Ag2AuSn5P6 (I-42m, #121), temperature: 300
functional: r2SCAN
share of the heat-carrying phonons' scattering that is by four-phonon collisions at 300 K by the Boltzmann equation in r2SCAN: 34.2 %
free path beyond which half of the heat is carried at 300 K by the Boltzmann equation in r2SCAN: 16.5 nm

FeIn3O6 (Ia-3, #206)
functional: r²SCAN+U
formation energy: -1.84 eV per atom

Hf5BN4 (001) (I4/m, #87)
functional: r2SCAN
surface energy: 1.75 J/m²

LaMgZnNbN4 (P1)
functional: HSE06
calculated band gap: 2.98 eV

MgAl3SiAs5 (C222_1, #20), temperature: 300
functional: Boltzmann equation in r²SCAN
mean lattice thermal conductivity in r2SCAN at 300 K: 31.8 W/(m K)
lattice thermal conductivity in its worst direction at 300 K by the Boltzmann equation in r2SCAN: 25.12 W/(m K)
ratio of the best direction's lattice thermal conductivity to the worst's at 300 K by the Boltzmann equation in r2SCAN: 1.40
mean width of the phonons, as a share of their frequency, at 300 K by the Boltzmann equation in r2SCAN: 0.38 %

BiSb3Te6 (C2/m, #12)
functional: Boltzmann equation in r²SCAN+rVV10
share of the lattice thermal conductivity that is tunnelling between modes at 300 K by the Boltzmann equation in r2SCAN: 18.00 %
ratio of the best direction's lattice thermal conductivity to the worst's at 300 K by the Boltzmann equation in r2SCAN: 3.24
lattice thermal conductivity in its worst direction at 300 K by the Boltzmann equation in r2SCAN: 0.48 W/(m K)
mean width of the phonons, as a share of their frequency, at 300 K by the Boltzmann equation in r2SCAN: 3.20 %
mean lattice thermal conductivity at 300 K by the Boltzmann equation in r2SCAN: 1.19 W/(m K)
experiment: Bi0.5Sb1.5Te3 (alloy, R-3m): thermal conductivity = 0.9 W/(m K) (298 K, lattice part, p-type, excess Te)

Y4GeSi3O14 (Pm, #6)
functional: r2SCAN
formation energy: -3.32 eV per atom

K2MgV2O7 (P42/mnm)
functional: r²SCAN+U
shear modulus: 18 GPa
Young's modulus: 46 GPa